DFT results

BiSeBr, point defect Va_{Br}^0 in a sheet, 36-atom simulation cell by hybrid DFT (HSE06) → thickness between the outermost atoms 3.591 Å, average nearest-neighbor outward relaxation at the defect site -0.089 Å, largest displacement of a host atom 0.200 Å
FePd2O6, point defect Pd_{Fe}^0 in a sheet, 36-atom simulation cell by DFT (r2SCAN) → thickness between the outermost atoms 1.974 Å, average nearest-neighbor outward relaxation at the defect site 0.056 Å
LiCaCoH6, (110) slab, t ≈ 9 Å, outermost H atoms replaced with F by DFT (PBEsol) → thickness between the outermost atoms 9.380 Å, nearest-neighbour separation between a substitutional atom and the host film 1.882 Å
VPt2SSe5, point defect Va_{Se}^0 (site 5 of 5) in a sheet, 27-atom simulation cell by hybrid DFT (HSE06) → thickness between the outermost atoms 3.319 Å, average nearest-neighbor outward relaxation at the defect site 0.005 Å, largest displacement of a host atom 0.691 Å